α-cristobalite SiO2(101) with 4.9 Q³ silanols/nm², S atom (in HHfI2S; bonded to H and Hf; accepting an H bond from O) of the adsorbed product of the step O-HfI3* + H2S → O-HfI2(SH)* + HI (earlier: HfI4 binds at O-H and loses I as HI), surface coverage 0.61 nm⁻² / r2SCAN+rVV10 (remark: the product may have lower forms) / S-H bond distance 1.35 Å / S-Hf bond distance 2.47 Å / acceptor···H separation in the H bond accepted from O–H 2.22 Å / vertical offset Δz from the highest non-H atom of the pre-adsorption surface 1.8 Å
bare Mo(110), S atom (bonded to H and C, and to 2 Mo of the surface) of intact adsorbed EtSH, coverage 0.89 per nm² / r2SCAN+rVV10 (remark: at best metastable, as a reacted form is lower) / S-H bond distance 1.36 Å / S-C bond distance 1.84 Å / r(S_ads–Mo_surf) 2.43 Å / vertical offset Δz from the highest non-H atom of the pre-adsorption surface 2.0 Å
a-HfO2 functionalized with OH at 6.7 groups/nm², S atom (bonded to 2 H, and to Hf of the surface) of intact adsorbed H2S, surface coverage 0.84 nm⁻² / r2SCAN+rVV10 (remark: one small patch, and a learned potential made the glass) / S-H bond distance 1.35 Å / r(S_ads–Hf_surf) 3.04 Å / vertical offset Δz from the highest non-H atom of the pre-adsorption surface -1.1 Å
bare Cu(111), S atom (bonded to H, and to 3 Cu of the surface) of intact adsorbed SH, coverage 1.14 per nm² / r2SCAN+rVV10 / S-H bond distance 1.36 Å / distance from S to the nearest surface Cu atom 2.27 Å / largest S(adsorbate)–Cu(surface) bond distance 2.65 Å / vertical offset Δz from the highest non-H atom of the pre-adsorption surface 1.9 Å
amorphous Al2O3 with 7.2 OH per nm², S atom (in a molecule with no bond to the surface; bonded to H and C) of intact adsorbed PhSH, coverage 0.90 per nm² / r2SCAN+rVV10 (remark: one small patch, and a learned potential made the glass; the surface is metastable, as it has a lower form) / S-H bond distance 1.34 Å / S-C bond distance 1.78 Å / vertical offset Δz from the highest non-H atom of the pre-adsorption surface 0.5 Å
clean Co(0001) surface, S atom (bonded to H and C, and to 2 Co of the surface) of intact adsorbed EtSH, surface coverage 1.19 nm⁻² / r2SCAN+rVV10 (remark: at best metastable, as a reacted form is lower) / S-H bond distance 1.36 Å / S-C bond distance 1.84 Å / distance from S to the nearest surface Co atom 2.19 Å / largest S(adsorbate)–Co(surface) bond distance 2.20 Å / vertical offset Δz from the highest non-H atom of the pre-adsorption surface 1.9 Å
AlN(10-10) surface with every topmost Al capped by one NH2 and every topmost N by one H, S atom (in SH, which has no bond to the surface; bonded to H; accepting 5 H bonds from N) of reacted H2S (split into SH (with no bond to the surface) and H (on N)), surface coverage 1.08 nm⁻² / r2SCAN+rVV10 (remark: other products may be lower) / S-H bond distance 1.34 Å / minimum H···A hydrogen-bond distance with this atom as acceptor A and N as donor 2.14 Å / vertical offset Δz from the highest non-H atom of the pre-adsorption surface 1.3 Å